We ran vdW-DF2 on a neutral Te vacancy in V3Te2 [I4/mmm] (25-atom cell) and found that its density of states within about 0.4 eV of the Fermi level is 0.778 states/eV per atom.
When an aluminum substitutional on magnesium (Al<sub>Mg</sub>) in MgYCu [No. 57] (1/8 substitution) is calculated with DFT (PBEsol), the density of states within about 0.4 eV of the Fermi level is 0.695 states/eV per atom.
We ran r2SCAN+SOC on a neutral Pd vacancy in PdZn5 [P-62m] (36-atom cell) and found that its density of states within about 0.4 eV of the Fermi level is 0.248 states/eV per atom.
When a neutral Ni-on-Y antisite in MgYNi4 [F-43m] (24-atom cell) is calculated with rVV10, the density of states within about 0.4 eV of the Fermi level is 1.106 states/eV per atom.
When Sr<sub>2</sub>Ni<sub>2</sub>GeSi [No. 99] is calculated with LAK, the density of states within about 0.4 eV of the Fermi level is 0.688 states/eV per atom.
When a hafnium substitutional on tungsten (Hf<sub>W</sub>) (site 2 of 7) in W<sub>13</sub>Cr<sub>3</sub> [No. 38] (1/26 substitution) is calculated with r2SCAN+rVV10, the density of states within about 0.4 eV of the Fermi level is 0.464 states/eV per atom.
When PdNiAu2Sn6 [P21/c] is calculated with r2SCAN+rVV10, the density of states within about 0.4 eV of the Fermi level is 0.380 states/eV per atom.
When a rhodium substitutional on manganese (Rh<sub>Mn</sub>) (14-fold site) in manganese(II) nitride [No. 123] (1/24 substitution) is calculated with DFT (PBEsol), the density of states within about 0.4 eV of the Fermi level is 0.641 states/eV per atom, the spin polarisation near the Fermi level is 4.75 %, the net spin moment of the cell is 2.436 μB and the largest spin moment on one atom is 2.548 μB.
We ran r2SCAN meta-GGA on WPd<sub>6</sub>Ga [No. 123] and found that its density of states within about 0.4 eV of the Fermi level is 0.611 states/eV per atom.
When a gallium substitutional on germanium (Ga<sub>Ge</sub>) in La<sub>4</sub>Ge<sub>2</sub>As [No. 122] (1/8 substitution) is calculated with r2SCAN meta-GGA, the density of states within about 0.4 eV of the Fermi level is 0.693 states/eV per atom.
When a chlorine substitutional on tellurium (Cl<sub>Te</sub>) (site 3 of 6) in WMoSTe<sub>3</sub> [No. 6] (1/12 substitution) is calculated with r2SCAN+D3(BJ), the density of states within about 0.4 eV of the Fermi level is 0.301 states/eV per atom.
When a zinc substitutional on silver (Zn<sub>Ag</sub>) (site 2 of 5) in SrLaAg<sub>10</sub> [No. 47] (1/20 substitution) is calculated with r2SCAN meta-GGA, the density of states within about 0.4 eV of the Fermi level is 0.477 states/eV per atom.
When Sc<sub>4</sub>ZrCu [No. 123] is calculated with DFT (PBEsol), the density of states within about 0.4 eV of the Fermi level is 1.336 states/eV per atom.
When a neutral titanium-on-bismuth antisite defect (Ti<sub>Bi</sub>) in TiBiSe<sub>2</sub> [No. 187] (simulation box of 36 atoms) is calculated with GAM, the density of states within about 0.4 eV of the Fermi level is 0.429 states/eV per atom, the spin polarisation near the Fermi level is 43.79 % and the largest spin moment on one atom is 1.285 μB.
When Ga<sub>2</sub>Al<sub>3</sub>O<sub>8</sub> [No. 12] is calculated with HSEsol, the density of states within about 0.4 eV of the Fermi level is 0.282 states/eV per atom.
We ran r2SCAN+SOC on a selenium substitutional on boron (Se<sub>B</sub>) (6-fold site) in Ru<sub>2</sub>B<sub>3</sub> [No. 194] (1/24 substitution) and found that its density of states within about 0.4 eV of the Fermi level is 0.290 states/eV per atom.
When Si substituting for Sb in Ti3Sb [I4/mmm] (1 in 9) is calculated with DFT (PBEsol), the density of states within about 0.4 eV of the Fermi level is 1.262 states/eV per atom and the largest spin moment on one atom is 0.000 μB.
When TaMoSe<sub>4</sub> [No. 12] is calculated with DFT-LDA, the density of states within about 0.4 eV of the Fermi level is 0.558 states/eV per atom.
We ran r2SCAN+D3(BJ) on HfZr<sub>3</sub>TiN<sub>5</sub> [No. 107] and found that its density of states within about 0.4 eV of the Fermi level is 0.354 states/eV per atom.
When a gallium substitutional on indium (Ga<sub>In</sub>) in InSnSb<sub>2</sub> [No. 166] (1/7 substitution) is calculated with HISS, the density of states within about 0.4 eV of the Fermi level is 0.426 states/eV per atom.
We ran AM05 on a cadmium substitutional on titanium (Cd<sub>Ti</sub>) in Ti<sub>4</sub>O<sub>5</sub> [No. 87] (25% Cd doping) and found that its density of states within about 0.4 eV of the Fermi level is 0.440 states/eV per atom.
We ran vdW-DF2 on Pd substituting for Pt in Ir2Pt [P-3m1] (1 in 9) and found that its density of states within about 0.4 eV of the Fermi level is 1.192 states/eV per atom.
We ran r2SCAN meta-GGA on the neutral gold vacancy (V<sub>Au</sub>) (10-fold site) in Ca<sub>3</sub>Au<sub>8</sub>Sn<sub>3</sub> [No. 2] (simulation box of 28 atoms) and found that its density of states within about 0.4 eV of the Fermi level is 0.363 states/eV per atom.
When L12 Pd3Fe [Pm-3m] is calculated with DFT (PBEsol), the density of states within about 0.4 eV of the Fermi level is 1.026 states/eV per atom, the spin polarisation near the Fermi level is -50.70 % and the largest spin moment on one atom is 3.329 μB. When Pd3Fe (Pm-3m) is measured, the ordered moment is 2.73 μB (AuCu3 type, for Fe, literature value, atomic order possibly incomplete).